Simulation summary

Compound, System, Functional, Remark, "Binding energy of the Pt 4f7/2 photoemission line (zero at the Fermi level, calibrated using one measured line) [eV]", Pt 4f7/2 BE shift from the substrate signal [eV]
adsorbate-free Pt(111), "surface Pt atom (bonded to 9 Pt, and to C of the adsorbate; 0.2 Å above the adsorbate-free surface's top heavy atom; one of 2 alike) beside reacted AlEt3 (split into C2H5Al (on Pt) and 2 × C2H5 (on Pt)), coverage 0.94 × 10¹⁴ cm⁻²", RPBE ΔSCF on r2SCAN+rVV10 geometries, "its lab check passed, but had no case like this; other products may be lower", 71.44, 0.38